Simulation summary

* AlGa4P4Sb (space group Cm): PBEsol (remark: doubtful: it includes the strain energy of another functional's geometry) enthalpy of mixing ΔH_mix from the Imm2 end members Ga₅P₄Sb and Al₅P₄Sb -6.923 meV/atom